We ran r²SCAN shifted to the HSE06 gap on trigonal InGaIrO6 in P-31c and found that its n⊥c (λ = 589 nm) is 4.22 and its c-axis refractive index at 589 nm is 3.84.